Calculated properties

dual cation-doped m-HfO₂ (P21/c) with Al on 3.12% and Y on 3.12% of cation sites and charge-compensating vacancies on 1.56% of O sites (zero stress, one Hf₃₀AlYO₆₃ special quasirandom structure (SQS)) was studied in r2SCAN+rVV10, where its Born effective charge Z* of Al (average) equals 3.32 e, its Born effective charge Z* of Hf (average) equals 5.10 e, its Born effective charge Z* of Y (average) equals 3.92 e and its Born effective charge Z* of O (average) equals -2.54 e.
the gas-phase reaction Rh[MeC(NMe)2](CO)₂ + CH₃ → Rh(CH₃NC(CH₂)NCH₃)(CO)₂ + CH₄ (Me-amd: N,N'-dimethylacetamidinate) was studied in ωB97X-D3(BJ), where its entropy change of the reaction at 298 K and 1 bar equals -11.1 J/(mol K) and its ΔZPE_rxn equals 4.1 kJ mol⁻¹.
A zinc-for-boron substitution in zinc-blende BN (μ_tot(q = +1) = 2 μB, μ_tot(q = 0) = 1 μB) was studied in HISS (remark: such values missed their lab check), where its relaxation energy in charge state +1, from the equilibrium geometry of charge state 0 equals 0.38 eV, its Huang–Rhys factor on the q = +1 potential energy surface, starting from the q = 0 structure equals 4.4, its energy of the effective phonon mode at charge +1, 1D configuration coordinate for the +1/0 transition equals 67 meV, its relaxation energy in charge state 0, from the equilibrium geometry of charge state +1 equals 0.47 eV, its Huang–Rhys factor on the q = 0 potential energy surface, starting from the q = +1 structure equals 4.7 and its energy of the effective phonon mode at charge 0, 1D configuration coordinate for the +1/0 transition equals 84 meV.
Within r2SCAN on PBEsol geometries, antisite disorder in CaSi2 [R-3m] (long-range order parameter 0.75, where 1 is ordered and 0 random) (remark: the lattice partly rebuilt itself on relaxing) is found to have a density of states at the Fermi level of 0.22 states/(eV atom) and an excess energy per atom over the defect-free crystal of 0.197 eV atom⁻¹.
Within rev-vdW-DF2//r2SCAN+rVV10, the reaction O-H* + SiCl4 + NH3 → O-SiCl3* + NH3·HCl (first ligand exchange) on (101)-oriented alpha-cristobalite SiO₂ with a silanol number of 4.9 OH/nm2 (all single silanols) (lateral cell size 1.63 nm²) (remark: not checked against measurements) is found to have a co-adsorption energy of both molecules before reaction, negative if bound of -1.15 eV and an energy change on going from infinitely separated reactants to surface-bound products, before any desorb of -2.01 eV.
AlHCp adsorbed on Al-terminated Ni2Al3(10-11) was studied in rev-vdW-DF2 (remark: this method missed its lab check), where its E_form (ref. Al(s), CH₄(g), H₂(g)) equals 4.63 eV.
gaseous AlCl(NEtMe) (name: chloro(ethylmethylamido)aluminium) was studied in binary-encounter-Bethe (BEB) theory on G0W0 levels//ωB97X-D3(BJ) (remark: not checked against measurements), where its total ionization cross section at an incident electron energy of 10 eV equals 0.460 Å², its total ionization cross section at an incident electron energy of 12 eV equals 1.12 Å², its total ionization cross section at an incident electron energy of 15 eV equals 3.22 Å², its total ionization cross section at an incident electron energy of 20 eV equals 7.41 Å², its total ionization cross section at an incident electron energy of 30 eV equals 13.1 Å² and its total ionization cross section at an incident electron energy of 50 eV equals 17.4 Å².
Na at the coincidence interface of Cu(111) with N-terminated TiN(111) (most stable site, one solute atom per 0.66 nm², matched at 4:3 surface cells, rotated by 30°, TiN strained by -2.4% and -2.4%) was studied in r²SCAN (remark: an idealized interface, with no sites tried inside the TiN; the two sides sheared, so it depends on the coverage), where its solute-to-nearest-N distance for the Na solute equals 2.22 Å, its solute-to-nearest-Cu distance for the Na solute equals 2.51 Å, its solute-to-nearest-Ti distance for the Na solute equals 2.93 Å, its atoms-in-molecules (AIM) charge of the Na solute atom equals 0.78 e and its V_Vor(Na solute) equals 11.7 Å³.